First-principles data

Lu3O4Br in Cmcm by r²SCAN -> formation energy per atom -3.59 eV per atom